With r2SCAN meta-GGA, we obtain for a Cu-for-W substitution (Cu_W) in WZnO4 (space group P2/c) (on 1 of 4 sublattice sites) a total spin moment per cell of 3 Bohr magnetons and a max. atomic spin moment m_s of 0.939 Bohr magnetons.

Calculations on a Fe-for-Si substitution (Fe_Si) in beta-cristobalite SiO2 (space group I-42d) (on 1 of 8 sublattice sites) with r2SCAN meta-GGA yield a total spin moment per cell of 4 Bohr magnetons and a max. atomic spin moment m_s of 3.096 Bohr magnetons.

Calculations on Al7Cd2GeAs8S2 (space group Cm) (distant dopant pair) with optB88-vdW (remark: doubtful) yield a total spin moment per cell of 0.006 Bohr magnetons.

With vdW-DF, we obtain for the neutral Br vacancy (V_Br) (site 3 of 3) in Li3K2Br5 (space group C2/m) (30 atoms/cell) (remark: doubtful: the cell's symmetry or starting geometry may have kept it from a lower structure) a total spin moment per cell of 0.924 Bohr magnetons and a max. atomic spin moment m_s of 0.130 Bohr magnetons.

With r2SCAN meta-GGA, we obtain for an In-for-Cu substitution (In_Cu) in melilite-type CuSr2Si2O7 (on 1 of 4 sublattice sites) a total spin moment per cell of 2 Bohr magnetons and a max. atomic spin moment m_s of 0.572 Bohr magnetons.

Calculations on a P-for-S substitution (P_S) (next to 1 Ta and 2 V) in VWTa2S8 (space group Pmm2) (on 1 of 16 sublattice sites) with HSE06+D3(BJ) yield a total spin moment per cell of 3 Bohr magnetons and a max. atomic spin moment m_s of 1.403 Bohr magnetons.

With N12, we obtain for the neutral Cl vacancy (V_Cl) (3-fold site) in EuCl2 (space group Pnma) (24 atoms/cell) a total spin moment per cell of 57 Bohr magnetons and a max. atomic spin moment m_s of 6.780 Bohr magnetons.

With rev-vdW-DF2, we obtain for the neutral Sc vacancy (V_Sc) (13-fold site) in GaCo2Sc3 (space group P4/mmm) (24 atoms/cell) (remark: doubtful) a total spin moment per cell of 0.156 Bohr magnetons.

Calculations on a neutral In vacancy (site 3 of 6) in In3PAs2 (space group P3m1) (48-atom cell) with HSE06 hybrid DFT (remark: doubtful) yield a total spin moment per cell of 1 Bohr magnetons.

Calculations on an Al-for-Si substitution (Al_Si) in Fe5Si (space group P-3m1) (on 1 of 6 sublattice sites) with DFT (PBEsol) yield a total spin moment per cell of 57.57 Bohr magnetons and a max. atomic spin moment m_s of 2.366 Bohr magnetons.

With MS-B86bl, we obtain for a neutral Hf vacancy in HfFe4Pt (space group F-43m) (24-atom cell) (remark: doubtful) a total spin moment per cell of 40.55 Bohr magnetons.

Calculations on a C-for-N substitution (C_N) (site 2 of 7) in AlSc5YN7 (space group Cm) (on 1 of 14 sublattice sites) with DFT (PBEsol) (remark: doubtful: it relaxed to a cell whose proportions differ from the given one's by over 8%) yield a total spin moment per cell of 0.120 Bohr magnetons and a max. atomic spin moment m_s of 0.045 Bohr magnetons.

With AM05, we obtain for a neutral F vacancy (site 1 of 3) in CsSnF3 (space group Pnma) (40-atom cell) a total spin moment per cell of 1 Bohr magnetons and a max. atomic spin moment m_s of 0.286 Bohr magnetons.

With DFT-LDA, we obtain for the neutral Al vacancy (V_Al) (next to 2 As and 2 P) in Al2PAs (space group C2) (36 atoms/cell) (remark: doubtful: the cell, or its vacuum, may be too small for this result) a total spin moment per cell of 0.951 Bohr magnetons and a max. atomic spin moment m_s of 0.201 Bohr magnetons.

With DFT (PBEsol), we obtain for the neutral In vacancy (V_In) (site 3 of 8) in In8P3As5 (space group R3m) (48 atoms/cell) (remark: doubtful) a total spin moment per cell of 0.995 Bohr magnetons.

With TASK, we obtain for a neutral I vacancy in Ba2H3I (space group P-3m1) (24-atom cell) a total spin moment per cell of 1 Bohr magnetons and a max. atomic spin moment m_s of 0.009 Bohr magnetons.

With DFT (PBEsol), we obtain for the neutral Ba vacancy (V_Ba) in ZnBa3O4 (space group R-3c) (32 atoms/cell) a total spin moment per cell of 2 Bohr magnetons and a max. atomic spin moment m_s of 0.311 Bohr magnetons.

With r2SCAN meta-GGA, we obtain for the neutral Ge vacancy (V_Ge) in La2GeS5 (space group Pbam) (32 atoms/cell) a total spin moment per cell of 0.000 Bohr magnetons and a max. atomic spin moment m_s of 0.000 Bohr magnetons.

With r2SCAN meta-GGA, we obtain for a Tl-for-In substitution (Tl_In) in MnIn2TeO8 (space group Cmmm) (Tl doping level: 25%) a total spin moment per cell of 6 Bohr magnetons and a max. atomic spin moment m_s of 2.660 Bohr magnetons.

With r²SCAN+D3(BJ)-ATM, we obtain for a Sc-for-Hf substitution (Sc_Hf) in HfGeO4 (space group P4/nbm) (on 1 of 8 sublattice sites) a total spin moment per cell of 1 Bohr magnetons and a max. atomic spin moment m_s of 0.040 Bohr magnetons.

With r²SCAN+rVV10, we obtain for Ni substituting for Cu in spinel GeCu2O4 (space group I41/amd) (1 in 8) (remark: not the ground state) a total spin moment per cell of 9 Bohr magnetons and a max. atomic spin moment m_s of 1.682 Bohr magnetons.

With LDA+U, we obtain for a Cr-for-vanadium substitution (Cr_V) in V2SrO5 (space group Pmmn) (on 1 of 8 sublattice sites) a total spin moment per cell of 1 Bohr magnetons and a max. atomic spin moment m_s of 2.015 Bohr magnetons.

With N12-SX, we obtain for a Mn-for-Pd substitution (Mn_Pd) (10-fold site) in Pd5S2 (space group P-1) (on 1 of 20 sublattice sites) a total spin moment per cell of 4.106 Bohr magnetons and a max. atomic spin moment m_s of 4.065 Bohr magnetons.

Calculations on a Ti-for-Mg substitution (Ti_Mg) in MgC2 (space group P42/mnm) (on 1 of 16 sublattice sites) with mBEEF yield a total spin moment per cell of 2 Bohr magnetons and a max. atomic spin moment m_s of 1.357 Bohr magnetons.

Calculations on a Cu-for-Zn substitution (Cu_Zn) (site 3 of 4) in Zn2MgO3 (space group Amm2) (on 1 of 8 sublattice sites) with rVV10 yield a total spin moment per cell of 1 Bohr magnetons and a max. atomic spin moment m_s of 0.586 Bohr magnetons.

With r2SCAN meta-GGA, we obtain for an As-for-W substitution (As_W) in W2Ba3O9 (space group R-3c) (on 1 of 4 sublattice sites) a total spin moment per cell of 1 Bohr magnetons and a max. atomic spin moment m_s of 0.175 Bohr magnetons.

With DFT (PBEsol), we obtain for Au substituting for Mn in MnGa2O4 (space group I-4) (1 in 5) a total spin moment per cell of 19 Bohr magnetons and a max. atomic spin moment m_s of 4.036 Bohr magnetons.

With AM05, we obtain for a Sb-for-Cd substitution (Sb_Cd) (site 1 of 2) in Zn2Cd2S3Se (space group R3m) (on 1 of 8 sublattice sites) a total spin moment per cell of 0.914 Bohr magnetons and a max. atomic spin moment m_s of 0.456 Bohr magnetons.

With OFR2, we obtain for an Ag-for-Ca substitution (Ag_Ca) in K2NiF4-type Ca2SiO4 (on 1 of 10 sublattice sites) a total spin moment per cell of 1 Bohr magnetons and a max. atomic spin moment m_s of 0.270 Bohr magnetons.

Calculations on the neutral Sc vacancy (V_Sc) (site 1 of 2) in GaIn2Sc2N5 (space group R3m) (30 atoms/cell) with r2SCAN meta-GGA (remark: doubtful: the moment doesn't fit the electron count, so bands are partly filled on this k-mesh) yield a total spin moment per cell of 2.694 Bohr magnetons and a max. atomic spin moment m_s of 0.255 Bohr magnetons.

With HSE06+D3(BJ), we obtain for a Mn-for-Sb substitution (Mn_Sb) in tetradymite-type Sb2SeTe2 (on 1 of 14 sublattice sites) a total spin moment per cell of 4 Bohr magnetons and a max. atomic spin moment m_s of 4.502 Bohr magnetons.

With DFT (PBEsol), we obtain for a Ga-for-Hg substitution (Ga_Hg) in HgNiF6 (space group R-3) (on 1 of 4 sublattice sites) a total spin moment per cell of 1 Bohr magnetons and a max. atomic spin moment m_s of 0.267 Bohr magnetons.